According to r2SCAN+rVV10 with HSE06 band edges, the tetragonal Ba₂ZrO₄(001)/cubic BaZrO₃(100) interface has a valence-band offset (film minus the substrate) of 0.09 eV and a conduction-band offset (film minus the substrate) of 0.03 eV.
At the r2SCAN+rVV10 with HSE06 band edges level, the cubic GaN(100)/B1 LiF(100) interface shows a valence-band offset (film minus the substrate) of 5.49 eV and a conduction-band offset (film minus the substrate) of -3.36 eV.
According to r2SCAN+rVV10 with HSE06 band edges, the tetragonal BiOF(001)/orthorhombic GeAsSe(001) interface has a valence-band offset (film minus the substrate) of -1.19 eV.
At the r2SCAN+rVV10 with HSE06 band edges level, the monoclinic AlGa₃N₄(010) [wurtzite (11-20)]/orthorhombic BiTaO₄(010) interface shows a valence-band offset (film minus the substrate) of 1.48 eV and a conduction-band offset (film minus the substrate) of 1.00 eV.
According to r2SCAN+rVV10 with HSE06 band edges, I-42d CuGaSe2(110) on P-4m2 Ga2AsP(100) [zincblende (110)] (remark: not checked against measurements) has a valence-band offset (film minus the substrate) of -0.16 eV and a conduction-band offset (film minus the substrate) of -0.55 eV.
At the r2SCAN+rVV10 with HSE06 band edges level, the tetragonal Sr₂TiO₄(001)/tetragonal CdZnTe₂(001) [zincblende (100)] interface shows a valence-band offset (film minus the substrate) of -2.23 eV and a conduction-band offset (film minus the substrate) of -0.23 eV.
According to r2SCAN+rVV10 with HSE06 band edges, the tetragonal SrMoO₄(101)/rhombohedral MoS₂(0001) interface has a valence-band offset (film minus the substrate) of -1.26 eV and a conduction-band offset (film minus the substrate) of 2.51 eV.
At the HSE level, F-43m ZnSe(100) on P-4m2 AlGaAs2(001) [zincblende (100)], fit 4 (remark: not checked against measurements) shows a valence-band offset (film minus the substrate) of -0.44 eV and a conduction-band offset (film minus the substrate) of 0.14 eV.